{"compound": "Si dangling bond with three N back-bonds plus an added S atom near the interface between SiO2 and Si3N4", "system": "a-Si3N4 side of interface 1, d = 6.8 Å", "method": "DFT (r2SCAN)", "remark": "one site in one model; the site was built around H, so may be tight; a lower structure may be missing; the passivant also bonds to other atoms; not checked against measurements", "binding energy with respect to atomic S (positive = exothermic binding), q = +1 → +1 [eV]": 2.34, "binding energy with respect to atomic S (positive = exothermic binding), q = -1 → -1 [eV]": 4.79, "S binding energy with EF at the valence band edge of a-Si3N4 (free-atom reference, positive = bound) [eV]": 2.34, "dissociation energy for release of a free S atom, EF at midgap of a-Si3N4 [eV]": 2.73, "binding energy with respect to atomic S (positive = exothermic binding) at EF = EC of amorphous Si3N4 [eV]": 7.17}